{"compound": "OH/Si(111) at 1 ML coverage (one OH on every topmost Si)", "system": "etch step (*Si)3Si(OH) + HCl(g) → (*Si)3SiCl + H2O(g) (HCl replacing OH), 1.15 nm² supercell", "method": "transition-state theory on HSE06-D3(BJ)//r2SCAN+rVV10 with a ωB97M-V cluster correction", "remark": "r2SCAN+rVV10 missed its lab check on barriers; a higher saddle may lie on the way; a lower path may exist; the saddle covers only a later part of the step", "log10 of the rate of crossing the barrier in s⁻¹ (from the gas at 1 Torr, per free site, 25 °C)": -2.2, "log10 of the rate of crossing the barrier in s⁻¹ (from the gas at 1 Torr, per free site, 250 °C)": -0.5, "log10 of the rate of crossing the barrier in s⁻¹ (from the gas at 1 Torr, per free site, 600 °C)": 0.5, "log10 of the rate constant of crossing the barrier in s⁻¹ (from the start of the path, 25 °C)": 2.2, "log10 of the rate constant of crossing the barrier in s⁻¹ (from the start of the path, 250 °C)": 6.8, "log10 of the rate constant of crossing the barrier in s⁻¹ (from the start of the path, 600 °C)": 9.2}